Simulation summary

At the DFT (r2SCAN) level, ThSiC2 (P212121) shows a density of 8.42 g/cm^3, an E_compound − E_competing phases of 278 meV/atom and a cohesive energy of 6.59 eV per atom. According to DFT (r2SCAN), NiMgCaH4 (P213, cubic) has a density of 2.81 g/cm^3, an E_compound − E_competing phases of -26 meV/atom and a cohesive energy of 3.02 eV per atom. At the DFT (r2SCAN) level, Sn2Ta3C2 (P63/mmc, hexagonal) shows a density of 11.18 g/cm^3, an E_compound − E_competing phases of 148 meV/atom, a cohesive energy of 6.88 eV per atom and a total DOS at the Fermi energy of 0.33 per eV per atom. According to r²SCAN+rVV10, Zr2Te5 (Pmma, orthorhombic) has a density of 5.85 g/cm^3, a cohesive energy of 4.33 eV per atom and a total DOS at the Fermi energy of 0.042 per eV per atom. According to DFT (r2SCAN), Rb4YSc3S8 (R-3m) has a density of 3.39 g/cm^3, an E_compound − E_competing phases of 9 meV/atom and a cohesive energy of 4.69 eV per atom. According to DFT (r2SCAN), Zr2NaPS2 (P-3m1, trigonal) has a density of 4.26 g/cm^3, a cohesive energy of 5.35 eV per atom and a total DOS at the Fermi energy of 0.259 per eV per atom. At the r²SCANh level, In14PdZnLa16O48 (P-1, triclinic) shows a density of 7.18 g/cm^3. At the DFT (r2SCAN) level, In8Sc7CaTe16 (C2/m, monoclinic) shows a density of 5.56 g/cm^3, an E_compound − E_competing phases of 34 meV/atom, a cohesive energy of 3.69 eV per atom and a total DOS at the Fermi energy of 0.07 per eV per atom. According to r²SCAN+rVV10, Ta2SnPbS4 (Cm, monoclinic) (no spin) has a density of 7.92 g/cm^3, a cohesive energy of 5.37 eV per atom and a total DOS at the Fermi energy of 0.447 per eV per atom. At the DFT (r2SCAN) level, CdSiN2 (Pna21, orthorhombic) shows a density of 5.91 g/cm^3, an E_compound − E_competing phases of 17 meV/atom and a cohesive energy of 4.55 eV per atom. At the DFT (r2SCAN) level, Ti5KO8 (Cm, monoclinic) shows a density of 3.94 g/cm^3, an E_compound − E_competing phases of 59 meV/atom, a cohesive energy of 6.35 eV per atom and a total DOS at the Fermi energy of 0.26 per eV per atom. According to DFT (r2SCAN), AgY3O6 (P-1, triclinic) has a density of 5.79 g/cm^3, an E_compound − E_competing phases of -9 meV/atom and a cohesive energy of 6.18 eV per atom.